Compound, Symmetry, System, Theory, Remark, Result
ordered Ga0.5Al0.5N, P3m1, "-2.25% uniaxial strain along [0001], other dimensions held", DFT (LDA), -, calculated Eg 2.99 eV
Zr3Nb3Ga2, Pmm2, -, WC, doubtful: it includes the strain energy of another functional's geometry, formation energy -0.22 eV per atom
cubic ZrBaO3, Pm-3m, +2.4% uniaxial strain along [111], DFT-PBEsol, -, mh* (harmonic average over directions) 1.191 mₑ; strain energy per atom 5.506 meV/atom; axial stress under uniaxial loading (tensile positive) 5.139 GPa
Hf2SrPbO6, Amm2, on the lattice of BaSrHf2O6, HSE06@PBE, -, calculated Eg 4.89 eV
Sn2CSi5, Cmm2, -, PBE+D3, -, average volume per atom 20.7 Å³/atom
β-Li2SO4, P21/c, -0.75% uniaxial strain along [010], r2SCAN+D3(BJ), -, effective mass of electrons 0.63 mₑ
VHfCN, R3m, -, PET-OMat-S (machine-learned potential), -, average volume per atom 10.6 Å³/atom
Pt8Ge3Si5, Pm, "+2% uniaxial strain along [100], other dimensions held", DFT-r2SCAN, -, density of states within about 0.4 eV of the Fermi energy 0.263 states/eV per atom; strain energy per atom 5.138 meV/atom; axial stress under uniaxial loading (tensile positive) 4.715 GPa